Computed values

At the WC level, monoclinic ordered Zn$_{0.25}$Cd$_{0.75}$S (Pm, No. 6) shows a calculated minimum vertical band gap of 1.103 eV.